First-principles data

Calculations on Fm-3m TbAs(100) on P6/mmm LaGa2(10-11) with r2SCAN+rVV10 yield a work of separation of 1.36 J/m², a shortest distance across of 2.57 Å and a contact potential of 0.27 eV. With r2SCAN+rVV10, we obtain for the HgCdTe₂(100) [P4̄m2] [zincblende (110)]/Zr₃GeO₈(101) [I4̄2m] interface a work of separation of 0.63 J/m², a shortest distance across of 2.22 Å and an interface dipole of 0.54 eV. Calculations on the Ho₂O₂Se(011̄1) [P3̄m1]/MgTiO₃(011̄2) [R3̄] interface with r2SCAN+rVV10 yield a work of separation of 1.14 J/m², a shortest distance across of 2.01 Å and an interface dipole of 0.22 eV. With r2SCAN+rVV10, we obtain for Fm-3m YSe(100) on I-42d CuPN2(101) (remark: this method failed a lab check: work of separation) a work of separation of 2.43 J/m². Calculations on F-43m AlSb(110) on I-42d CuAlTe2(110), fit 2 with r2SCAN+rVV10 yield a work of separation of 0.57 J/m², a shortest distance across of 2.31 Å and an interface dipole of -0.02 eV. Calculations on Ti(0001) on RuO2(110) (rutile structure) with r2SCAN+rVV10 (remark: the interface didn't stay intact; this method failed its lab check) yield a work of separation of 7.48 J/m², a work of adhesion (at most twice the metal's surface energy) of 4.81 J/m² and a contact angle of 0 degrees. Calculations on the Ta(110) [Im3̄m]/Nb₄O₅(100) [P4₂/nmc] interface with r2SCAN+rVV10 yield a work of separation of 4.18 J/m², a shortest distance across of 2.17 Å and a contact potential of 0.68 eV. With r2SCAN+rVV10, we obtain for the Ag(111) [Fm3̄m]/Mg₂Sn(111) [Fm3̄m] interface (remark: this method failed a lab check: work of separation) a work of separation of 1.33 J/m². Calculations on W(110) on La2O3(0001) (A-type sesquioxide structure) with r2SCAN+rVV10 (remark: this method failed a lab check: a work of adhesion's change between two substrates) yield a work of separation of 1.65 J/m², a work of adhesion (at most twice the metal's surface energy) of 1.65 J/m² and a contact angle of 125 degrees. With r2SCAN+rVV10, we obtain for the TiN(100) [Fm3̄m]/AlP(110) [F4̄3m] interface (remark: this method failed a lab check: work of separation) a work of separation of 0.74 J/m². With r2SCAN+rVV10, we obtain for C49-type HfSi₂(101) covered by Rh(001) (remark: this method failed its lab check) a work of separation of 4.95 J/m², a work of adhesion (at most twice the metal's surface energy) of 4.95 J/m² and a contact angle of 53 degrees. With r2SCAN+rVV10, we obtain for Pnma YCuS2(101) on Immm RbO(011) a work of separation of 0.29 J/m², a shortest distance across of 3.20 Å and an interface dipole of 2.03 eV.